DFT results

r²SCAN+rVV10//rev-vdW-DF2 gives Ru(acac)2(CO)2 adsorbed on Ru(0001) precovered with 1.9 acac per nm² (1.59 nm² cell, acac: acetylacetonate) (remark: a rough estimate, and no saddle) an energy to press the molecule through the layer, relative to the gas of 0.12 eV.
r²SCAN+rVV10//rev-vdW-DF2 gives Al(CH3CH(CH2)CH3)3 adsorbed on Al/Ni-terminated NiAl(110) precovered with 7.3 CO per nm² (lateral cell area: 1.64 nm²) (remark: a rough estimate, and no saddle) an energy to press the molecule through the layer, relative to the gas of 0.21 eV.